Simulation summary

According to DFT (r2SCAN), the $\mathrm{Cd_{i}}$ defect in palladium silicide [P$\bar{6}$2m, No. 189] has a Bader charge of Cd of 0.39 e, a magnetic moment of Cd of 0 μB, a relaxation volume of 22.5 Å³, a shortest Cd-Pd distance of 2.59 Å and a shortest Cd-Si distance of 2.75 Å.